Computed values

Q: What does r²SCAN give for the Na_{Zr} defect in orthorhombic perovskite PbZrO3 (space group Pbam) (remark: this charge state isn't settled)?
A: The net atomic charge of Na from Bader analysis, defect charge state -1 is 0.87 e and the net atomic charge of Na from Bader analysis, defect charge state -3 is 0.86 e.

Q: What does r2SCAN+rVV10 give for ZrO2 with the monoclinic P21/c crystal structure (in-plane lattice fixed to the polar phase's (011) plane at +1% biaxial strain, most stable orientation of this phase)?
A: The ρ is 5.869 g cm⁻³ and the effective frequency of the polar lattice vibrations is 334 cm⁻¹.

Task: estimate the r2SCAN+rVV10 result for the reaction [C2H5O]* + RuCp2 → C5H5* + [C2H5O]Ru(C5H5) (RuCp2 = bis(cyclopentadienyl)ruthenium) at a full inhibitor layer of ethanol (bound by EtOH → C2H5O* + ½ H2; 5.7 per nm²) on Ru(0001) (clean surface) (1.57 nm² surface unit cell) (remark: not checked against measurements).
Answer: energy of the separated products relative to the separated reactants 1.63 eV

Task: estimate the HSE06-D3(BJ)//r2SCAN+rVV10 result for the etch step HCl(g) → Cl (on 1 Ga) + H (on 1 As) (HCl splitting its H-Cl bond, starting over Ga and As) on clean In0.5Ga0.5As(110) surface (1.46 nm² supercell) (remark: not checked against measurements; the alloy is an ordered stand-in).
Answer: E_ads of the reactant (negative if bound) -0.52 eV, energy change on forming the product from the separated reactants -1.13 eV and energy of the same dissociation (from the separated reactants to its lowest product found, which may be bonded otherwise than in the equation) -1.35 eV